Calculated properties

formula	space group	theory	shear modulus [GPa]	Young's modulus [GPa]
ordered GaSb0.125P0.875	F-43m, cubic	DFT-r2SCAN	53	131